Simulation summary

Zn6SnO8 (space group Fm-3m) / PBEsol+U / wavenumber of the lowest-lying optical phonon at the Brillouin zone centre (negative if imaginary) 64.82 cm⁻¹ / average electronic part of the relative permittivity 4.846 / n_avg (long-wavelength limit, mean over directions) 2.201 / refractive index difference ne − no 0.000
MgScTiCSn (space group Pmmm) / MACE-MPA-0 (machine-learned potential) / formation energy from the elements -0.5 eV/atom
ZrScRh10 (space group C2/m), uniaxially strained by -2.25% along [100] / optB88-vdW / electronic DOS in a window of about ±0.4 eV centered on the Fermi energy 1.145 states/eV per atom
t-zirconium dioxide, uniaxially strained by +2% along [100] / TM / elastic strain energy 3.091 meV atom⁻¹ / longitudinal stress in uniaxial tension (+) or compression (−) 4.388 GPa